Calculated properties

crystal	symmetry	case	theory	result
TiTaAl6	Cmmm	+1.5% biaxial strain in the (001) plane, {110} in the parent tetragonal cell	LDA	unit-cell parameter a 5.435 angstrom; lattice constant b 8.615 angstrom; lattice parameter c 5.344 angstrom
GeGaSbTe4	-	Sn substituting for Ge in a sheet, 1 in 4	PBEsol	unit-cell parameter a 4.107 angstrom; vertical distance between the top and bottom atoms 10.60 angstrom; mean dopant–neighbour distance over the 3 closest atoms 2.900 angstrom; per-atom area change ΔA/A0 0.891 %
HfTiO4	C2	F substitutional on O (FO) (next to 1 Hf and 2 Ti), 5% F-doped	PBEsol	unit-cell parameter a 5.531 angstrom; lattice constant b 5.533 angstrom; lattice parameter c 5.707 angstrom; mean dopant–neighbour distance over the 3 closest atoms 2.198 angstrom; relative change in volume per atom 0.362 %
Ge3SSeTe	P3m1	-	PBEsol	unit-cell parameter a 3.964 angstrom; lattice parameter c 9.644 angstrom; D_calc 5.778 g/cm3; ⟨dNN⟩ 2.764 angstrom; shortest interatomic contact 2.701 angstrom